- SrPd2Bi2 (P21/m): r2SCAN+rVV10 elastic constant C46 -5.1 GPa